{"formula": "C on O's site near the interface of amorphous SiO2 on amorphous InGaZnO4", "case": "2.5 Å into the amorphous InGaZnO4 from interface 2", "xc": "HISS", "remark": "one site in one model; one charge is only metastable; the glass itself may hold the carrier; includes a wider rearrangement of the stack; an unsure charge correction; the same calculation in HSE06 missed its lab check", "transition level above valence band of amorphous InGaZnO4 (+6/+5) [eV]": 4.47}